{"formula": "La4V3SiO16", "sg": "P-4m2", "xc": "r²SCAN+U", "formation energy [eV per atom]": -3.17}
{"formula": "Na2Ni2Mo3O12", "sg": "Pna21", "xc": "r²SCAN+U", "formation energy [eV per atom]": -1.91}
{"formula": "Ti2MoC2O2", "sg": "P63/mmc", "xc": "r2SCAN meta-GGA", "formation energy [eV per atom]": -1.70}
{"formula": "AlN12Sc4Y7", "sg": "P3m1, No. 156", "xc": "r²SCANh", "formation energy [eV per atom]": -1.88}
{"formula": "BiO4Y", "sg": "P42_12, No. 90", "xc": "HSE06+D3", "formation energy [eV per atom]": -2.13}
{"formula": "6H-Cl3MgRb", "xc": "r²SCAN+rVV10", "formation energy [eV per atom]": -2.30}
{"formula": "K3O4Sb", "sg": "P2/c, No. 13", "xc": "r2SCAN meta-GGA", "formation energy [eV per atom]": -1.70}
{"formula": "Ce2O8Sr5", "sg": "Cmcm, No. 63", "xc": "r2SCAN meta-GGA", "formation energy [eV per atom]": -3.17}
{"formula": "BiCoO3", "sg": "P2_1/m, No. 11", "xc": "r²SCAN+U", "formation energy [eV per atom]": -1.29}
{"formula": "Cl4CuGa", "sg": "I-4, No. 82", "xc": "HSE06 hybrid DFT", "formation energy [eV per atom]": -1.09}
{"formula": "B4Co11Zr3", "sg": "P6/mmm, No. 191", "xc": "r2SCAN meta-GGA", "formation energy [eV per atom]": -0.31}
{"formula": "LaO4Pa", "sg": "R-3m, No. 166", "xc": "DFT (PBEsol)", "formation energy [eV per atom]": -3.77}
{"formula": "Ag2BiTh5", "sg": "I4/mcm, No. 140", "xc": "r2SCAN meta-GGA", "formation energy [eV per atom]": -0.14}
{"formula": "Co2BeSi", "sg": "Fm-3m", "xc": "r2SCAN meta-GGA", "formation energy [eV per atom]": -0.49}
{"formula": "CsNbSe2", "sg": "P63/mmc", "xc": "r²SCAN+rVV10", "formation energy [eV per atom]": -1.13}
{"formula": "Cu3HfO11Ta3", "sg": "P6_3/m, No. 176", "xc": "r²SCAN+U", "formation energy [eV per atom]": -2.63}
{"formula": "Ag3S4V", "sg": "P-43m, No. 215", "xc": "r2SCAN meta-GGA", "formation energy [eV per atom]": -0.47}
{"formula": "AlBe3CuO5", "sg": "R3m, No. 160", "xc": "DFT (PBEsol)", "formation energy [eV per atom]": -2.53}
{"formula": "FeB-type NiY", "sg": "Pnma, No. 62", "xc": "r2SCAN meta-GGA", "formation energy [eV per atom]": -0.37}
{"formula": "Cd4Hf6N3Tl2", "sg": "C2/m, No. 12", "xc": "r2SCAN meta-GGA", "formation energy [eV per atom]": -0.79}
{"formula": "Li3GaGeSe5", "sg": "Pna21", "xc": "r2SCAN meta-GGA", "formation energy [eV per atom]": -0.96}
{"formula": "KTe2", "sg": "I4/mcm, No. 140", "xc": "r2SCAN meta-GGA", "formation energy [eV per atom]": -0.64}
{"formula": "Fe4GaMn", "sg": "P-1, No. 2", "xc": "r2SCAN meta-GGA", "formation energy [eV per atom]": -0.05}
{"formula": "O6Tl2W", "sg": "Aea2, No. 41", "xc": "r2SCAN meta-GGA", "formation energy [eV per atom]": -1.42}